First-principles data

1. GeSiCSn (space group Pmm2, No. 25), at 16 GPa: r²SCAN density of states within about 0.2 eV of the Fermi level 0.213 states/eV per atom, mean Fermi velocity 9.325 10⁵ m/s